## Ba2ZnWO6 (space group Fm-3m, cubic), +1.2% biaxial strain in the (110) plane
HSE06 results
mass density: 7.572 g/cc
average nearest-neighbor distance ⟨dNN⟩: 2.130 angstrom
min. O–1NN distance: 1.922 angstrom
d_max from O to its first coordination shell: 2.186 angstrom
strain along the (110) plane normal: -0.849 %

## ordered InGaTe0.5S2.5 (space group Cm, monoclinic)
HSE06+D3(BJ) results
average electron effective mass: 0.22 m₀

## FeCo5 (space group P-62m, hexagonal)
r2SCAN results
total magnetic moment per atom: 1.92 Bohr magnetons per atom

## TaHfRu6 (space group P4/mmm)
HSE06 results
electronic density of states near the Fermi level (within about 0.2 eV): 0.937 states/eV per atom

## Ta3MoW4 (space group P4/mmm, tetragonal)
LDA results
electronic density of states near the Fermi level (within about 0.2 eV): 0.461 states/eV per atom

## SrAgI6 (space group P-1, triclinic)
PBEsol results
bulk modulus B0: 9 GPa

## Ti4InC2As (space group P-6m2, hexagonal)
PBEsol results
formation energy from the elements: -0.87 eV/atom

## BiSbIn2O6 (space group Pmn21), +2% uniaxial strain along [001], other dimensions held
PBEsol results
ε(0): 50.5

## Be4IrAl (space group F-43m, cubic)
r2SCAN results
volume: 9.4 Å³ per atom

## ordered ZnSn0.5Si0.5N2 (space group Pm, monoclinic)
PET-OMAD-S (machine-learned potential) results
volume: 12.0 Å³ per atom

## Sc4P3Se (space group Pm-3m, cubic)
SevenNet-l3i5 (machine-learned potential) results
lowest ω_opt(Γ) (< 0 if imaginary): 111.1 1/cm

## ordered HfS1.5Se0.5 (space group Pm, monoclinic)
rev-vdW-DF2 results
formation energy from the elements: -1.71 eV/atom